{"compound": "HfTi₂AgN", "space_group": "P4/mmm, no. 123", "method": "r²SCAN", "absorption of a small sphere in water (400 to 700 nm) [μm²/μm³]": 15, "absorption of a small sphere in water (700 to 1350 nm) [μm²/μm³]": 4.5}
{"compound": "La₂Ni₄GeSi₃", "space_group": "P4̄m2, no. 115", "method": "r²SCAN", "absorption of a small sphere in water (400 to 700 nm) [μm²/μm³]": 19, "absorption of a small sphere in water (700 to 1350 nm) [μm²/μm³]": 7.9}